Calculated properties

Formula	System	Functional	Remark	Result
clean (111) facet of Cu	reaction [C6H6N]* + Hf(MeCp)2Me(OMe) → Me* + [C6H6N]Hf(MeCp)2(OMe) (Hf(MeCp)2Me(OMe) = methoxo(methyl)bis(methylcyclopentadienyl)hafnium) at a full inhibitor layer of aniline (bound by aniline → C6H6N* + ½ H2; 5.4 per nm²), less one molecule per cell,, A = 1.48 nm², P = 10 Pa	transition-state theory on optB88-vdW//r2SCAN+rVV10	not checked against measurements; a surface atom is drawn up, over an unknown barrier; from a constrained structure, not a true saddle; the separated products may be too high; the top may be a constrained point on the way into the layer; with estimated vibrations	log10 of the net rate per site in s⁻¹, ignoring competing reactions (150 °C) -17.4; log10 of the net rate per site in s⁻¹, ignoring competing reactions (250 °C) -14.7; log10 of the net rate per site in s⁻¹, ignoring competing reactions (350 °C) -12.9
clean (110) facet of W	reaction MoO2Br2 → MoO2Br* + Br* at a full inhibitor layer of (dimethylamino)trimethylsilane (bound by SiMe3(NMe2) → SiC5H14N* + ½ H2; 2.0 per nm²), A = 1.48 nm², P = 10 Pa	transition-state theory on optB88-vdW//r2SCAN+rVV10	not checked against measurements; a higher saddle may lie on the way; the product can fall back, so it assumes a further step that takes 1 s; with estimated vibrations	log10 of the net rate per site in s⁻¹, ignoring competing reactions (250 °C) -2.3; log10 of the net rate per site in s⁻¹, ignoring competing reactions (400 °C) -1.6; log10 of the net rate per site in s⁻¹, ignoring competing reactions (550 °C) -1.1
amorphous MoO3 with 4.1 OH per nm² (a model of molybdenum's native oxide), carrying the product of O-H* + Ru(EtCp)(NC4H4) → O-Ru(EtCp)* + pyrrole	reaction Ru(EtCp)* + H2 → RuH* + EtCpH, 1.46 nm² supercell	rev-vdW-DF2//r2SCAN+rVV10	not checked against measurements; from a constrained structure, not a true saddle; one patch of a glass that a learned potential made; the precursor's own reaction is doubtful	activation barrier (from the adsorbed state) 0.50 eV; transition-state energy (relative to the separated reactants) 0.40 eV
SiOCH model surface of methylated a-SiO2 (2.8 Si-CH3/nm², 1.4 OH/nm²)	reaction O-H* + NiCp2 → O-Ni(C5H5)* + CpH (NiCp2 = bis(cyclopentadienyl)nickel), A = 1.45 nm², P = 10 Pa	transition-state theory on optB88-vdW//r2SCAN+rVV10	not checked against measurements; its electronic state is in doubt; one patch of a glass that a learned potential made; the slab may have a lower form	Arrhenius activation energy of desorption of the gaseous product (250 °C) 0.60 eV; log10 of the rate constant of desorption of the gaseous product in s⁻¹ (250 °C) 11.0
TiN(100) (clean surface)	reaction GaMe3 → GaMe2* + Me* (GaMe3 = trimethylgallium) at a full inhibitor layer of aniline (bound by aniline → C6H6N* + ½ H2; 4.5 per nm²), less one molecule per cell,, 1.78 nm² supercell	r2SCAN+rVV10	not checked against measurements	reaction energy (from the separated reactants to the adsorbed products) -0.52 eV
a-HfO2 with an OH site density of 6.7 sites/nm²	reaction OH* + OctSH → C8H17S* + H2O (OctSH = 1-octanethiol), 2.39 nm² supercell	r2SCAN+rVV10	this method missed its lab check on barriers; a lower path may exist; one patch of a glass that a learned potential made	activation barrier (from the adsorbed state) 0.55 eV; transition-state energy (relative to the separated reactants) -0.98 eV
hydroxylated monoclinic ZrO2(-111), with 4.5 bridging OH per nm², carrying the product of O-H* + Mo(NtBu)2(NMe2)2 → O-Mo(NtBu)2(NMe2)* + HNMe2	reaction Mo(NtBu)2(NMe2)* + H2 → MoH(NtBu)(NHtBu)(NMe2)*, 1.33 nm² cell, gas at 10 Pa	transition-state theory on optB88-vdW//r2SCAN+rVV10	not checked against measurements; with estimated vibrations	log10 of the rate constant of the reaction from the adsorbed state in s⁻¹ (250 °C) -6.6
disordered RuO2 layer on Ru(0001), with 3.8 OH per nm² (a model of ruthenium's native oxide), carrying the product of MoCl5 → MoCl4* + Cl*	reaction MoCl4* + H2 → MoHCl3* + HCl, 1.57 nm² supercell	rev-vdW-DF2//r2SCAN+rVV10	not checked against measurements; a lower path may exist; a structure isn't fully relaxed; its electronic state is in doubt; one patch of a glass that a learned potential made; the precursor's own reaction is doubtful	activation barrier (from the adsorbed state) 1.10 eV; transition-state energy (relative to the separated reactants) 1.05 eV
a-Al2O3 with an OH site density of 7.2 sites/nm²	reaction O-H* + InCp → O-In* + CpH (InCp = (cyclopentadienyl)indium) at a full inhibitor layer of aniline (bound by aniline + OH* → C6H6N* + H2O; 4.5 per nm²), less one molecule per cell,, A = 1.11 nm², P = 10 Pa	transition-state theory on HSE06-D3(BJ)//r2SCAN+rVV10	not checked against measurements; one patch of a glass that a learned potential made; the slab has a lower form; with estimated vibrations	Arrhenius activation energy of the reaction from the adsorbed state (250 °C) 0.90 eV; log10 of the rate constant of the reaction from the adsorbed state in s⁻¹ (250 °C) 3.7; log10 of the reverse rate constant in s⁻¹ (250 °C) -1.2; log10 of the reaction probability per collision (250 °C) -8.8
bare Ru(0001)	reaction Ru(tmm)(CO)3 → C7H5O3Ru* + H* (by C-H scission; Ru(tmm)(CO)3 = tricarbonyl(trimethylenemethane)ruthenium) at a full inhibitor layer of FC6H4NH2 (bound by FC6H4NH2 → C6H5NF* + ½ H2; 2.5 per nm²), less one molecule per cell,, 1.57 nm² cell	r2SCAN+rVV10	not checked against measurements	reaction energy (from the separated reactants to the adsorbed products) -2.06 eV
(0001)-oriented hexagonal La2O3 with a hydroxyl-terminated surface carrying 10.0 OH sites per nm²	reaction MoCl5 → MoCl4* + Cl*, A = 1.20 nm², P = 10 Pa	transition-state theory on optB88-vdW//r2SCAN+rVV10	r2SCAN+rVV10 missed its lab check on sticking probabilities; a higher saddle may lie on the way; a lower path may exist; includes a rearrangement of the surface; other bonds change too; the product can fall back, so it assumes a further step that takes 1 s; the slab has a lower form; the surface has many forms, and lower ones may exist	log10 of the net rate per site in s⁻¹, ignoring competing reactions (150 °C) 0.0; log10 of the net rate per site in s⁻¹, ignoring competing reactions (250 °C) 0.2; log10 of the net rate per site in s⁻¹, ignoring competing reactions (350 °C) 0.3; log10 of the net rate per site in s⁻¹, ignoring competing reactions (450 °C) 0.5
4H-SiC(0001):H (one Si–H bond per topmost Si)	methoxo(methyl)bis(methylcyclopentadienyl)hafnium adsorbed, A = 0.98 nm², P = 10 Pa	transition-state theory on ωB97M-V//r2SCAN+rVV10	not checked against measurements; on the hexagonally stacked one of this polytype's two terraces	log10 of the equilibrium fractional coverage by the intact molecule, ignoring reactions (250 °C) -7.4
wurtzite CoO(0001) with 5.7 bridging OH per nm² (a model of cobalt's native oxide), carrying the product of O-H* + RuCpEt(CO)2 → O-RuEt(CO)2* + CpH	reaction RuEt(CO)2* + H2 → RuH(CO)2* + C2H6, 1.40 nm² cell	r2SCAN+rVV10	-	Bader charge of the reacting Ru atom at the transition state 1.08 e; Bader charge of the reacting C atom at the transition state -0.22 e
clean c-TaN(100), distorted	HfCl4 adsorbed on a full inhibitor layer of ethanol (bound by EtOH → C2H5O* + ½ H2; 7.8 per nm²), less one molecule per cell,, 1.54 nm² supercell	r2SCAN+rVV10	not checked against measurements; its electronic state is in doubt; the adsorbed precursor has a lower state, perhaps behind a barrier; the ideal slab's distortion is peculiar to this cell	molecular adsorption energy (negative if bound) -0.40 eV
a-Si3N4 with 4.3 NH2/nm² and 4.3 NH/nm²	reaction N-H* + Cu(dmap)2 → N-Cu(dmap)* + Hdmap (Cu(dmap)2 = bis(1-dimethylamino-2-propoxo)copper), A = 2.33 nm², P = 10 Pa	transition-state theory on r2SCAN+rVV10	this method missed its lab check on sticking probabilities; its edge-sharing tetrahedra may be unusually reactive; one patch of a glass that a learned potential made; the slab has a lower form	Arrhenius activation energy of the reaction from the adsorbed state (250 °C) 0.68 eV; log10 of the prefactor of the reaction from the adsorbed state in s⁻¹ (250 °C) 11.7; log10 of the rate constant of the reaction from the adsorbed state in s⁻¹ (250 °C) 5.2; log10 of the reverse rate constant in s⁻¹ (250 °C) 11.3; log10 of the reaction probability per collision (250 °C) -2.2
clean (0001) facet of Co	reaction Mo(PhEt)2 → C16H19Mo* + H* (by C-H scission; Mo(PhEt)2 = bis(ethylbenzene)molybdenum), 1.47 nm² supercell	rev-vdW-DF2//r2SCAN+rVV10	r2SCAN+rVV10 missed its lab check on barriers; a higher saddle may lie on the way; a lower path may exist; the adsorbed molecule has a nearly broken bond	activation barrier (from the adsorbed state) 0.46 eV